Calculated properties

Q: What does LDA give for 2H-stannic sulfide (-0.5% biaxial strain in the (0001) plane)?
A: The theoretical Eg is 1.10 eV.
When unstrained SnS2 (P-3m1) is measured, the band gap is 2.28 eV (single crystal, 300 K, indirect, XPS and IPES).

Task: estimate the PBEsol result for zinc-blende CdSe in F-43m.
Answer: unit cell dimension a 6.090 Å, density 5.629 g/cm3, mean distance to the closest neighbouring atom 2.637 Å, minimum first-shell coordination distance d_min of Cd 2.637 Å and longest Cd bond length in the first coordination shell 2.637 Å
Experiment gives it a = 6.06 Å (zincblende, 300 K) and a density of 5.66 g/cm³ (zinc blende).